[DFT-r2SCAN] silver impurity at the CSL Σ9 (221)[1-10] symmetric tilt boundary in fcc rhodium, one solute atom per 0.87 nm² (remark: not checked against measurements; the host has moments that may be an artifact): free-surface segregation energy, ΔE_seg^FS, relative to substitutional solute in bulk Rh, for the lowest-energy site on either fracture surface (negative = segregation favored) = -1.44 eV